crystal  space group  method  electronic permittivity
Sm3(BO3)S3  P-1  r2SCAN meta-GGA  5.43